First-principles data

At the harmonic transition-state theory on RPBE//rev-vdW-DF2 level, CH₃CH₂I* → CH₂CH₂I* + H* on Mo(110) precovered with 2.9 (CH₃)₃CN/nm² (1.75 nm² cell) (remark: the barrier may be too high, as the path starts above the reactants' lowest state; the path may rise further; only an estimate, as no saddle converged; further bonds break past the saddle; the reactant is unbound in this method, so this means little) shows a log10 kf(200 °C) in s⁻¹ of -0.8, a log10 kf(300 °C) in s⁻¹ of 1.4 and a log10 kf(400 °C) in s⁻¹ of 3.0.
According to r²SCAN molecular dynamics, the recoil ejection of Br from the surface of surface obtained by adding 6.8 HBr units per nm² to clean Si(100) with p(2×2) dimer buckling (kick along the outward normal to the Br atom, which has 1 Br-Si bond to the surface and is outermost, 1.18 nm² cell at 0 K, one trajectory after a recoil of 4.076 eV, the departing fragment being the kicked atoms with any ligands that hung on them, less any that have broken away) (remark: may be off, as the trajectory didn't conserve energy well) has a vertical rise of the escaping fragment at 18.39 fs of 0.56 angstrom, a vertical rise of the escaping fragment at 35.99 fs of 1.03 angstrom, a vertical rise of the escaping fragment at 57.99 fs of 1.51 angstrom, a vertical rise of the escaping fragment at 88.79 fs of 2.02 angstrom, a vertical rise of the escaping fragment at 126.19 fs of 2.52 angstrom and a vertical rise of the escaping fragment at 394.59 fs of 3.01 angstrom.
At the PW6B95-D3(BJ)//ωB97X-D3(BJ) level, an intermediate of the gas-phase reaction MoOF4 + Si(OSiH3)3 → MoF4 + Si(O)(OSiH3)3 (doublet, with both the old and the new bonds; second reactant: a molecular model of an E′ centre, which is a threefold Si with an unpaired electron; surface modeled: silica) (remark: not checked against measurements) shows an enthalpy relative to the separated reactants at 298 K of -299.6 kJ mol⁻¹.
According to r2SCAN meta-GGA, an O atom (bonded to 2 Ga and 1 Zn; 3.27 Å from the defect) at an O vacancy holding one H (charge +1; as H on metal; the missing O was bonded to 2 Ga and 1 Zn; nearest metals Ga at 1.8 Å, Zn at 2.0 Å, Ga at 2.8 Å, Zn at 3.3 Å and Ga at 3.5 Å) in amorphous multicomponent oxide with In, Ga and Zn cations in a mole ratio of 1:3:2 (remark: not checked against measurements; a learned potential made the glass; includes a lasting rearrangement of the glass; without the cell's charged background, about 0.2 eV higher per unit of positive charge; with the core hole its sign may differ) has an initial-state oxygen 1s core-electron binding energy minus its mean value in the film without defects of -0.03 eV and an initial-state oxygen 1s core-electron binding energy minus that of the same atom without the defect of -0.01 eV.
At the r2SCAN meta-GGA level, ZnO (zinc oxide) (space group P6₃mc) (wurtzite structure, in compression along [10-10], other stresses relaxed) (remark: not checked against measurements) shows an ideal compressive strength (first maximum of the true stress) of 11.2 GPa, a compressive engineering strain at peak stress of 14 % and a σ_ideal/E of 0.093.
According to transition-state theory on HSE06-D3(BJ)//r²SCAN+rVV10, the etch step (*N)2(*NH)SiF + HF(g) + MeOH(g) → (*N)2SiF2···*NH2 + CH3OH(g) (HF adding across the Si-N back bond (to *NH), with MeOH as the proton's relay) on β-Si3N4(0001) with 6.0 NH2 and 6.0 NH per nm² (1.50 nm² cell) (remark: r2SCAN+rVV10 missed its lab check on barriers; a higher saddle may lie on the way; the products lie above the transition state) has a log10(k/s⁻¹) for barrier crossing from the adsorbed state at 25 °C of -10.2, a log10(k/s⁻¹) for barrier crossing from the adsorbed state at 250 °C of -0.7 and a log10(k/s⁻¹) for barrier crossing from the adsorbed state at 600 °C of 4.3.
According to HSE06 on r²SCAN geometries, SiGe (F-43m) with Mn on 6.25% of the Ge sites (1.5×10²¹ cm⁻³) (ordered alloy, periodic array of neutral dopants, at the undoped r2SCAN lattice, no spin-orbit coupling) (remark: not checked against measurements; its carriers are neither clearly free nor bound) has a change in energy on doping of the lowest minority-spin level arising from the splitting of the conduction band edge of -0.063 eV, a share of the minority-spin CBM spectral weight carried by the lowest split level of 82 %, a shift due to doping of the second-lowest minority-spin level arising from the splitting of the conduction band minimum (CBM) of 0.766 eV and a minority-spin spectral weight of the second-lowest level of the split conduction band edge of 7 %.
According to r2SCAN meta-GGA, an O vacancy with added H near the interface of monoclinic HfO2(001) on amorphous SiO2 (0.2 Å into the monoclinic HfO2 from interface 1) (remark: one site in one model; a metastable level in HSE06; the passivant doesn't stay bonded at the defect; includes a wider rearrangement of the stack; its depth differs with its charge; the same calculation in HSE06 missed its lab check) has a trap level Et(+3/+2) above EV of monoclinic HfO₂ of 3.87 eV.
According to optB88-vdW//rev-vdW-DF2, I on Al₃Ta(110), Al-terminated and precovered with 6.5 I adatoms/nm² (1.4 nm² cell) (remark: the same calculation in rev-vdW-DF2 missed its lab check on clean surfaces; the layer rearranges into a higher form than its reference, and a lower one may exist; an adsorbed state may be short-lived; the layer has a lower arrangement that the search missed) has a chemisorption or physisorption energy (negative if bound) of -1.45 eV and a ΔE_ads relative to the clean surface (positive = weaker adsorption) of 1.46 eV.
At the r2SCAN meta-GGA level, a •N=Si2 center near the interface of Si₃N₄ on Si(001) (1.6 Å into the amorphous Si3N4 from interface 2, total charge -1, reaction: N-H → bare N + H in a nearby bond) (remark: one path at one site in one model; the bonds that change differ from those named; the products have a lower arrangement; only H's modes are counted, with one too many at the saddle; not checked against measurements) shows a ΔE_ZPE‡ (forward, H) of -0.130 eV, a ZPE correction to Ea,fwd with D in place of H of -0.092 eV, a ΔZPE‡_rev (H) of -0.014 eV, a zero-point shift of the backward barrier, ²H of -0.010 eV, a ZPE(final state) − ZPE(initial state), H isotope of -0.116 eV and a ZPE correction to ΔE_rxn with D in place of H of -0.082 eV.
According to PBE0-D3(BJ)//ωB97X-D3(BJ), the gas-phase ion-pair formation e⁻ + ZrH(iPr)3 → ZrH(iPr)2⁺ (rearranged) + iPr⁻ + e⁻ (remark: not checked against measurements) has a 0 K thermochemical threshold energy of 8.20 eV.
At the r²SCAN+rVV10 with HSE06 band edges level, Cr on Mg's site in MgZnSe2 (space group P-4m2) (an ordered alloy, in the growth that favours it most, with chemical potentials relative to the elements of 0 eV for Cr and -1.47 eV for Mg) (remark: not checked against measurements) shows a formation energy E_f of the defect with charge +2 for a Fermi level at the top of the valence band of -0.52 eV, a formation energy E_f of the defect with charge +1 for a Fermi level at the top of the valence band of -0.23 eV, a formation energy E_f of the defect with charge 0 for a Fermi level at the top of the valence band of 0.85 eV, a formation energy E_f of the defect with charge -1 for a Fermi level at the top of the valence band of 3.28 eV and an E_form (EF at midgap) of 0.85 eV.
At the optB88-vdW on rev-vdW-DF2 geometries level, an ordered monolayer of the thiol C11H24OS (R-SH → RS* + H*, R = 11-hydroxyundecyl, H* on a surface anion) on bare GaN(10-10) (3.04 molecules per nm², 1 per cell) (remark: this kind of calculation missed its lab check; such changes were mostly too negative) shows a ΔWF upon coating (vacuum-level offset, band bending not included) of -0.55 eV.
At the r²SCAN+rVV10 level, a shorted Hf₀.₅Zr₀.₅O₂-based FeCAP (Pca21 phase, (111) orientation) with Rh(111) electrodes (10 cation planes thick, ordered alloy, fcc Rh strained to fit the film, abrupt single-domain model, polarization counted from cubic fluorite) (remark: the same calculation in HSE06 missed its lab check) shows a φBn at the interface where P points from the electrode into the film of 2.07 eV, a Φn (P pointing toward the interface) of 2.18 eV, a hole barrier Φh at the interface with negative bound polarization charge of 2.52 eV and a p-type Schottky barrier with polarisation pointing towards the interface of 2.41 eV.
According to r²SCAN-D4/SMD//B3LYP-D4, HF₂⁻ attack on a SiF₃-Ge(GeH₃)₃ cluster representing SiGe with Si–Ge bond rupture in aqueous medium (3 further explicit waters, etchant at 1 mol/L, associative path) (remark: this method missed its lab check) has a Gibbs energy change ΔG for forming the prereaction complex from the separated reactants at 25 °C of 24.0 kJ mol⁻¹, a relative free energy ΔG of the adduct IM1 at 25 °C (separated reactants taken as zero) of -10.1 kJ mol⁻¹, a free energy of the Si–F bond-forming/H-transfer transition state TS2 at 25 °C relative to the reactants at infinite separation of 1.7 kJ mol⁻¹, a G_rel of intermediate 2 (adduct, 25 °C, reference: reactants at infinite separation) of -22.9 kJ mol⁻¹, a free energy of the third intermediate, with the bond cleaved and a new group attached to the centre, with respect to the isolated reactants at 25 °C of -25.6 kJ mol⁻¹ and a G_rel of the product complex (25 °C, reference: infinitely separated reactants) of -122.2 kJ mol⁻¹.
At the PBEsol on HSE06 geometries level, Os on C's site in C (space group Fd-3m) (charge -1, spin 1/2, about C3v symmetry) shows a total spin-up minus spin-down population of the C atoms of 0.80 electrons and a total spin-up minus spin-down population of the Os atoms of 0.20 electrons.
According to PBE0-D3(BJ) on r²SCAN+rVV10 geometries, the reaction Si-O + H2S → Si-SH + H-O of one molecule with one Si-O bond in Si₂₂C₂₂O₃₃H₆₆ supercell representing low-k OSG (SiCOH) with one terminal methyl per Si (mean over 3 typical bonds) (remark: the same calculation in r2SCAN+rVV10 missed its lab check on reaction energies; the glass is a bond-switching model) has a reaction energy relative to the gas-phase molecule and the pristine glass (negative = exothermic) of 0.81 eV.
According to r²SCAN with semicore states, an O atom (bonded to 2 In and 1 Zn at 1.94 to 2.23 Å) in indium zinc oxide (amorphous, 1 In per 1 Zn) (defect-free, quenched sample 7) (remark: such values missed their lab check; a learned potential made the glass) has a ¹⁷O C_Q of -5.17 MHz.
According to LC-ωPBE, an O vacancy near the interface of amorphous SiO₂ on single-layer MoS₂ (8.0 Å into the amorphous SiO2 from interface 1, total charge 0, reaction: Si-Si + a free H atom → Si• + H-Si, or a bridge of H) (remark: one path at one site in one model; may include a change elsewhere in the stack; not checked against measurements) has a forward activation energy of 0.06 eV, an ETS − EFS of 1.75 eV and a reaction energy of -1.69 eV.
According to r²SCAN molecular dynamics, the recoil ejection of Au from the surface of bare Au(100) (kick along the outward normal to the Au atom, which has 8 Au-Au bonds to the surface and is outermost, 1.35 nm² cell at 0 K) (remark: not checked against measurements) has an estimated residual outward kinetic energy of Au after escape, for a recoil energy of 4.465 eV of 0.13 eV and an estimated residual outward kinetic energy of Au after escape, for a recoil energy of 5.826 eV of 1.63 eV.
At the CCSD(T)//ωB97X-D3(BJ) level, the gas-phase ion-pair formation e⁻ + SiMe2(OtBu) → SiMe2⁻ + OtBu⁺ (rearranged) + e⁻ (remark: not checked against measurements) shows a 0 K thermochemical threshold energy of 9.32 eV.
At the r2SCAN meta-GGA level, interstitial Si in 3C-SiC (space group F-43m) (net spin 1 μB at charge +1 and 0 μB at charge 0) (remark: one charge is never the lowest (negative U); the carrier changes its orbital on the way; such barriers missed their lab check, and real ones can be far lower) shows a classical barrier for electron capture at charge state +1 (configuration-coordinate diagram) of 0.15 eV, a Marcus electron-capture barrier, q = +1 of 0.10 eV and a non-radiative hole-capture barrier by Marcus theory, starting from charge state 0 of 0.68 eV.
At the HISS level, a near-interface Ga dangling bond with three N back-bonds at SiO₂ on both polar faces of Al₀.₂₅Ga₀.₇₅N (0.6 Å into the Al0.25Ga0.75N from interface 1, the metal face, (0001), of Al0.25Ga0.75N against SiO2, total charge 0, reaction: Ga• + H2 → Ga-H + H) (remark: one path at one site in one model; not checked against measurements) shows a reaction energy from isolated reactants to isolated products of 1.07 eV.
At the optB88-vdW//rev-vdW-DF2 level, the conversion of adsorbed HCOOH to adsorbed HCOO plus adsorbed hydrogen on Ru(0001) covered beforehand by 1.3 DMBD per nm² (1.59 nm² cell, dmbd: 2,3-dimethylbutadiene) (remark: not checked against measurements) shows a reaction energy at infinite separation of the adsorbed species of -1.15 eV.